Computed values

vdW-DF-cx predicts that B1 InN (remark: doubtful) has an electronic DOS in a window of about ±0.2 eV centered on the Fermi energy of 0.022 states/eV per atom. GGA-PBEsol predicts that LiInCl2 in No. 123 has a volume of 21.3 Å^3/atom. DFT-LDA predicts that In4TeSeS2 in No. 6 has a volume of 25.3 Å^3/atom. BLYP predicts that Pb2SnHgTe4 in No. 99 (remark: doubtful) has an electronic DOS in a window of about ±0.4 eV centered on the Fermi energy of 0.249 states/eV per atom. GGA-PBEsol gives Sr2MnVO6 in No. 123 (using the Ca2MnVO6 cell parameters) a magnetization M of 0.28 μB/atom. r2SCAN meta-GGA predicts that CoNiSi4 in R-3m (-2% biaxial strain in the (0001) plane) has an a-axis lattice constant of 3.692 angstrom, a length of lattice vector c of 18.73 angstrom, a theoretical density of 5.181 g/cm³, a mean distance to the closest neighbouring atom of 2.276 angstrom, a shortest Ni nearest-neighbour distance of 2.291 angstrom and a distance from nickel to the furthest atom in its first coordination sphere of 2.349 angstrom. PET-OMat-S (machine-learned potential) predicts that SnGeSi14 in P-42m (-0.8% biaxial strain in the (001) plane) has an E_strained − E_unstrained of 1.300 meV atom⁻¹ and an avg. in-plane stress (+ = tension) of -1.224 GPa. Measurements on NaI (Fm-3m) find a band gap of 5.9 eV. PBE+D3(BJ) gives NaI in No. 141 a computed energy gap of 2.65 eV. r2SCAN meta-GGA gives Cs2Te3 in Cmc21 a hole effective mass m_h* harmonically averaged over directions of 1.279 m_0. r2SCAN meta-GGA gives Cd4TeS3 in No. 215 (remark: without LO-TO splitting) a highest-frequency Γ mode without LO–TO splitting of 265 cm-1. PET-OMat-S (machine-learned potential) gives Sb2VFeO6 in R3 (remark: not the ground state) a volume of 13.7 Å^3/atom. GGA-PBEsol predicts that ScV2N2I in No. 187 has a volume of 13.6 Å^3/atom.